crystal & space group & system & method & remark & vacuum work function [eV] & lab value \\
\hline
BeFeNiSi & F$\bar{4}$3m & (110) surface plane, 3.8 Å thick & GGA-PBE & doubtful & 4.82 & - \\
BaLaBi & Imm2 & (010) surface, 10.4 Å film & GGA-PBE & - & 2.45 & - \\
HfTiGe$_{2}$Si$_{2}$ & F222 & (110) surface plane, 6.6 Å thick & AM05 & - & 4.48 & - \\
CuSn$_{3}$O$_{4}$ & Pmm2 & sheet, 1-layer-thick film & PBE+D3+U & doubtful & 4.86 & - \\
nickel phosphorus trisulfide & - & neutral vacancy on the P sublattice in a sheet, supercell of 30 atoms & r²SCAN & doubtful & 5.54 & - \\
half-Heusler YNiBi & - & (110) surface plane, 6.8 Å thick & r²SCAN & doubtful & 3.65 & - \\
half-Heusler yttrium platinum antimonide & - & (110) surface plane, 6.9 Å thick & GGA-PBEsol & doubtful & 3.76 & - \\
CoCrSi$_{2}$ & P2$_{1}$ & (001) surface plane, 9.1 Å thick & GGA-PBE & - & 3.92 & - \\
PdNiGe2 & Pmc21 & (010) surface, 12.0 Å film & GGA-PBEsol & - & 4.37 & - \\
TiNbN$_{2}$ & P$\bar{6}$m2 & (11$\bar{2}$0) surface plane, 7.3 Å thick & GGA-PBE & - & 3.97 & - \\
TaNb2C3 & P-3m1 & (10-10) surface, 11.0 Å film & rVV10 & - & 4.31 & - \\
ZrN & - & (10-10) film, about 8 Å thick, with As for the outermost N & GGA-PBEsol & - & 4.90 & - \\
ZrTiN2 & Pmmn & (100) surface, 6.2 Å film & GGA-PBE & - & 3.48 & - \\
strontium disilicide & P$\bar{3}$m1 & (11$\bar{2}$0) surface plane, 5.9 Å thick & GGA-PBE & - & 3.57 & - \\
L10 NiFe & P4/mmm & (110) surface plane, 10.5 Å thick & r²SCAN & - & 4.58 & - \\
CoPI & Pca2$_{1}$ & sheet, 1-layer-thick film & rev-vdW-DF2 & - & 5.08 & - \\
RuSbS & P2$_{1}$/c & (001) surface plane, 5.7 Å thick & DFT-LDA & - & 4.85 & - \\
PdTaNbSe$_{6}$ & Cm & sheet, 2L & rVV10 & - & 5.27 & - \\
C40 CrSi2 & P6222 & (0001) surface, 6.3 Å film & optB86b-vdW & - & 4.42 & CrSi2 (P6222): work function 3.78 eV \\
tetragonal diplatinum silicide & - & (100) surface plane, 9.8 Å thick & GGA-PBE & - & 5.25 & Pt2Si (I4/mmm): work function 5.6 eV (approximate mid-value of reported values) \\
CoCuAl & I4mm & (100) surface, 7.2 Å film & r²SCAN & - & 4.29 & - \\
HfIr$_{3}$ & - & (111) film, approx. thickness 9 Å, Ta instead of the outermost Hf & r²SCAN & - & 5.10 & - \\
rock-salt gallium nitride & Fm$\bar{3}$m & (001) surface plane, 10.6 Å thick & PBEsol+D3 & - & 4.79 & GaN (P63mc): work function 4.1 eV \\
HfZrSi$_{2}$ & Pmc2$_{1}$ & (010) surface plane, 15.9 Å thick & GGA-PBE & - & 3.86 & - \\